rev-vdW-DF2 gives the band of the scissor of GeH2 bonded to two Si (one mode per cell) at the reacting site before the step Cl* + H* → HCl(g) (with one atom from each of two neighbouring top atoms that aren't dimerised (SiH-Cl and GeH-H); each site atom also has an outer H) on otherwise H-covered Si(001)-2×1 (2.4 nm² cell) (remark: not checked against measurements) an infrared intensity (per cell, field normal to the surface) of 14 km/mol.
rev-vdW-DF2 predicts that the band of the O-H stretch of hydrogen-bonded OH bonded to Si (the lower in wavenumber of 2 such; one mode per cell) at the reacting site after the step O-H* + Mo(NtBu)2(NMe2)2 → O-Mo(NtBu)2(NMe2)* + HNMe2 on α-cristobalite SiO2(101) with 4.9 single silanols per nm² (1.6 nm² cell) (remark: not checked against measurements; the product may have lower forms) has an infrared intensity (per cell, field normal to the surface) of 370 km/mol.